We ran HSE06 hybrid DFT on the point defect Ga<sub>Al</sub> in α-Al<sub>2</sub>O<sub>3</sub> (R-3c) (charge +1, spin 1/2, about C1 symmetry, nucleus: Al with 6 O at 1.82 to 2.00 Å, 1.85 Å from the atom with the most spin) (remark: the isotropic part lacks core polarization) and found that its ²⁷Al principal hyperfine constant A<sub>ii</sub> (smallest in magnitude) is -25.1 MHz, its principal ²⁷Al hyperfine coupling of second-largest magnitude is -27.4 MHz and its largest-magnitude principal value of the ²⁷Al hyperfine tensor is -27.6 MHz.
We ran r2SCAN-D4//ωB97X-D3(BJ) on the gas-phase dissociative electron attachment e⁻ + AlCl(NMe2) → AlCl⁻ + NMe2 (remark: not checked against measurements) and found that its 0 K thermochemical limit for the reaction is 1.69 eV.
We ran ωB97M-V//ωB97X-D3(BJ) on the gas-phase ion-pair formation e⁻ + AuCl(CNMe) → AuCl⁻ + CNMe⁺ + e⁻ (CNMe: methyl isocyanide) (remark: not checked against measurements) and found that its 0 K thermochemical limit for the reaction is 12.09 eV.
We ran r2SCAN on r2SCAN+rVV10 geometries on a C atom (in C4H10Al; bonded to 2 H, C and Al; one of 2 alike) of reacted AlEt3 (split into C4H10AlCl (with Cl from the slab, with no bond to the surface) and C2H5 (on Si)) on Cl/Si(100)-(2×1) (1 ML, one Cl per dimer atom) (coverage 0.85 per nm²) (remark: other products may be lower) and found that its Bader charge on C in the ground state is -0.69 e, its Bader charge of C with the core hole (hole charge included) is -1.37 e, its Bader electron gain ΔN of the adsorbate in response to core ionization (overestimates the transferred charge) is 0.13 and its initial-state C 1s CLS range over like atoms (max − min) is 0.10 eV.
We ran HSE06 on r2SCAN geometries on a Ga atom (bonded to 4 O; 2.70 Å from the defect) at interstitial H (charge +1; as a hydroxyl; nearest metals In at 2.6 Å, Zn at 2.6 Å, Ga at 2.7 Å, In at 2.8 Å and Zn at 2.8 Å) in amorphous InGaZnO4 of low density (5.24 g/cm³) (remark: such values missed their lab check; a learned potential made the glass; the sign means little, as η is near 1) and found that its nuclear quadrupole coupling constant C_Q of ⁷¹Ga is 16.4 MHz.
We ran ωB97M-V//ωB97X-D3(BJ) on gaseous Mo(NtBu)(NMe2)2 (name: (tert-butylimido)bis(dimethylamido)molybdenum) (remark: not checked against measurements; a ground state's spin is unsure) and found that its vertical ionization energy is 5.71 eV, its adiabatic ionization energy (AIE) is 5.68 eV and its adiabatic electron affinity is 0.64 eV.
When AlCl3 adsorbed on fluorinated MgO(111), with 13.1 bridging F per nm² (coverage 1.09 per nm², intact) is calculated with r2SCAN+rVV10, the surface deformation energy is 0.30 eV, the distortion energy of the adsorbate, E<sub>dist</sub>,ads is 0.26 eV, the interaction energy of the strained adsorbate and surface in the distortion/interaction analysis is -1.18 eV, the nonlocal correlation contribution to the adsorption energy (dispersion) is -0.31 eV, the ZPE change on adsorption is 0.03 eV and the ω<sub>max</sub> of the adsorbate (harmonic) is 586 cm⁻¹.
We ran PBEsol on rescaled r2SCAN geometries on a free-standing 0.6 nm diameter [110] nanowire of W (Im-3m) (8 atoms per repeat, 300 K, current along the wire) (remark: not checked against measurements) and found that its ballistic Landauer conductance is 4.29 G₀, its ballistic conductance normalised to cross-sectional area is 1.18 ×10¹⁵ S/m², its bulk-normalized ballistic conductance per area is 1.30, its (σ/τ)/(σ/τ)_bulk at equal constant τ is 0.407 and its majority-spin ballistic conductance fraction G<sub>maj</sub>/(G<sub>maj</sub> + G<sub>min</sub>) is 55 %.
We ran TASK on r2SCAN geometries on SnO<sub>2</sub>:Nb (P42/mnm, 4.17% of the Sn sublattice, [Nb] = 1.1×10²¹ cm⁻³) (periodic array of neutral dopants, at the undoped r2SCAN lattice, no spin-orbit coupling) (remark: not checked against measurements; dopant states pin the Fermi level, so the carrier count is an estimate) and found that its percentage contribution of niobium to the conduction band minimum (CBM) is 2.4 % and its conduction-band-edge spin splitting ΔE<sub>c</sub> (minority − majority) is 0.030 eV.
When one F atom on free-standing monolayer 1H-MoS2 with O in place of one S of the upper face (where it lands from above) is calculated with r2SCAN+rVV10, the height above the sheet's mid-plane is 3.12 Å, the F Bader charge is -0.54 e, the magnetic moment in the PAW sphere of F is 0.23 μB, the nearest-neighbour F(guest)–S(sheet) separation is 1.79 Å, the largest sheet-atom displacement is 0.05 Å and the total spin magnetic moment is 1 μ_B.
When the reaction Ir(MeCp)(chd)* → Ir(chd)* + (MeCp)* on Ir(111) precovered with 1.2 (MeCp) per nm² (1.61 nm² cell, chd: 1,3-cyclohexadiene) is calculated with rev-vdW-DF2 (remark: this method missed its lab check on clean surfaces' barriers; the path may rise further; any barrier to entering the layer is left out; only an estimate, as no saddle converged), the apparent activation barrier, referenced to the gas-phase reactant is 0.04 eV.
When the reaction O-[C4H12NSi]* + MoCl5 → O-MoCl4* + [C4H12NSi]Cl at a full inhibitor layer of bis(dimethylamino)dimethylsilane (bound by SiMe2(NMe2)2 + H* → SiC4H12N* + C2H7N; 1.4 per nm²) on native copper oxide modeled as Cu<sub>2</sub>O(100) with 5.6 bridging OH nm⁻² (1.43 nm² cell) is calculated with r2SCAN+rVV10, the Bader atomic charge of the O atom taking part in the reaction, at the transition state is -1.23 e, the Bader atomic charge of the Si atom taking part in the reaction, at the transition state is 2.98 e, the Bader atomic charge of the Mo atom taking part in the reaction, at the transition state is 1.86 e and the Bader atomic charge of the Cl atom taking part in the reaction, at the transition state is -0.64 e.
When an In atom (bonded to 5 O; 3.44 Å from the defect) at interstitial H (charge +1; as a hydroxyl; nearest metals In at 2.5 Å, In at 2.6 Å, In at 2.9 Å, In at 3.1 Å and In at 3.3 Å) in amorphous form of In<sub>2</sub>O<sub>3</sub> is calculated with HSE06 on r2SCAN geometries (remark: such values missed their lab check, which had only other elements; a learned potential made the glass; the structure isn't a minimum in HSE06), the ¹¹⁵In quadrupolar coupling constant C_Q is 169 MHz.
When one Ag atom on free-standing monolayer h-BN with a single N vacancy (where it lands from below) is calculated with r2SCAN+rVV10 (remark: this method missed its lab check), the z coordinate relative to the sheet's mid-plane is -2.08 Å.
We ran r2SCAN with HSE06 band edges on H on O's site in α-quartz GeO2 (P3121) (remark: such peaks were too low in GaN; this method missed its lab check on levels) and found that its emission maximum assuming radiative hole capture by a center of charge 0 is 2.49 eV.
We ran r2SCAN-D4/SMD//B3LYP-D4 on the reaction H<sub>2</sub>O + Si<sub>2</sub>H<sub>6</sub> → SiH<sub>3</sub>(OH) + SiH<sub>4</sub> in aqueous solution (undissociated molecules at 1 mol/L in pure water, no explicit solvent) (remark: checked against only a few measurements) and found that its ΔG<sub>rxn</sub> at 25 °C is -75.6 kJ mol⁻¹.
When the gas-phase reaction SnHMe3 → SnHMe2 + Me is calculated with a collision-limit estimate on r2SCAN-D4//PBE0-D3(BJ) (remark: not checked against measurements), the log10 of the upper limit to the high-pressure-limit rate constant (s⁻¹) at 200 °C is -10.7, the log10 of the upper limit to the high-pressure-limit rate constant (s⁻¹) at 300 °C is -5.6 and the log10 of the upper limit to the high-pressure-limit rate constant (s⁻¹) at 400 °C is -2.0.
We ran ωB97M-V//ωB97X-D3(BJ) on the gas-phase dissociative ionization e⁻ + GaMe(NMe2)2 → GaMe(NMe2) + NMe2⁺ + 2 e⁻ (remark: not checked against measurements; a ground state's spin is unsure; the ion is taken intact, though it has a lower isomer) and found that its 0 K thermochemical limit for the reaction is 12.02 eV.
We ran r2SCAN+rVV10 on initially bare TiN(100) with 1.4 N per nm² removed and 3 F put in place of each (0.71 nm² cell) and found that its E<sub>vac</sub> − E<sub>F</sub> is 4.30 eV and its change in work function from the unmodified surface is 1.50 eV.
We ran transition-state theory on RPBE//r2SCAN+rVV10 on the ligand transfer F* + HCl → Cl* + HF, which hands Cl to a top Si atom (originally bonded to 3 O and 1 F) on crystalline SiO<sub>2</sub> in the α-cristobalite form, (101) face, with 4.9 F atoms/nm² (1.63 nm² cell) (remark: r2SCAN+rVV10 missed its lab check on barriers) and found that its log10(rate/s⁻¹) per free site, from the gas at 1 Torr and 150 °C is -19.8, its log10(rate/s⁻¹) per free site, from the gas at 1 Torr and 250 °C is -15.5 and its log10(rate/s⁻¹) per free site, from the gas at 1 Torr and 350 °C is -12.6.
We ran rev-vdW-DF2 on Ru(chd)(CO)2 adsorbed on Ru(0001) (chd: 1,3-cyclohexadiene) and found that its shortest Ru-Ru bond length at the adsorbate/surface interface is 2.57 Å, its smallest bond length between C of the adsorbate and Ru of the surface is 2.09 Å, its smallest bond length between O of the adsorbate and Ru of the surface is 2.17 Å, its maximum Ru-C bond length within the adsorbate is 2.31 Å, its d<sub>max</sub>(C-C) within the adsorbate is 1.54 Å and its maximum C-O bond length within the adsorbate is 1.26 Å.
When the gas-phase dissociation W(CO)4(OH2) → W(CO)3(OH2) + CO is calculated with B2GP-PLYP-D3(BJ)//ωB97X-D3(BJ) (remark: not checked against measurements), the bond dissociation energy at 0 K is 1.95 eV.
We ran r2SCAN meta-GGA on fcc Cu Σ3(112)[1-10] symmetrical tilt grain boundary with Ti solute (substituting for Cu 2.5 Å from the boundary plane, one solute atom per 0.63 nm²) (remark: this method missed its lab check) and found that its E<sub>seg</sub> vs. substitutional solute in bulk Cu (E<sub>seg</sub> < 0: segregation favored) is 0.03 eV.
We ran detailed balance with unit sticking on optB88-vdW//rev-vdW-DF2 on RhCl₃* on Rh(111) (remark: the same calculation in rev-vdW-DF2 missed its lab check on binding energies; some starts fell apart, so it may be short-lived) and found that its log10 k<sub>des</sub>(200 °C) in s⁻¹ is -33.6, its log10 k<sub>des</sub>(300 °C) in s⁻¹ is -24.7 and its log10 k<sub>des</sub>(400 °C) in s⁻¹ is -18.5.